Pt₂ZnGa₂ (space group P3̄m1) by TM => average DOS within approximately ±0.2 eV of the Fermi level 0.288 states/eV per atom